Computed values

Ir$_2$MoTi$_3$(100) surface (space group Cmmm), 6.5 Å film / DFT (PBEsol) / density of states within about 0.2 eV of the Fermi level 0.884 states/eV per atom
InSc$_2$N$_3$(001) surface (space group P4/nmm), 13.6 Å film / DFT (PBEsol) / surface energy 0.90 J/m²
Au$_2$Ca$_2$Ba (space group Cmc2$_1$) / WC (remark: doubtful) / density of states within about 0.2 eV of the Fermi level 0.701 states/eV per atom
CaAu2In2 (space group I4/mmm) / hybrid DFT (HSE06) / calculated band gap 0.00 eV